Within PET-OMat-S (machine-learned potential), the neutral point defect V(Zr) in Hf3ZrMoWN6 (R3) (48-atom cell, from the pure elements) (remark: doubtful: the cell's symmetry or starting geometry may have kept it from a lower structure) is found to have a defect formation enthalpy ΔHf of 1.14 eV.
The (001) surface of FeB (Pnma) (4.0 Å film) was studied in PBEsol, where its average nearest-neighbor distance equals 1.862 angstrom, its z_max − z_min of the slab's atomic positions equals 2.857 angstrom and its shortest interatomic contact equals 1.678 angstrom.
Within PBE+D3, the point defect Sb(Te) (site 2 of 2) in K9Te3H2F (P-3m1) (1 in 6) is found to have a total magnetization of the cell of 1 μB and a maximum local spin moment of 0.267 μB.
The (0001) surface of MnZn3 (P63/mmc) (8.7 Å film) was studied in PBE, where its average nearest-neighbor distance equals 2.672 angstrom, its z_max − z_min of the slab's atomic positions equals 6.747 angstrom and its shortest interatomic contact equals 2.656 angstrom.